formula  space group  functional  result
Rb2Sn2O3  R-3m  r²SCAN+rVV10  density 4.78 g/cm³; energy above competing phases -53 meV/atom; cohesive energy 4.07 eV/atom
Pt3Ge  I4/mcm  r²SCAN  bulk modulus 222 GPa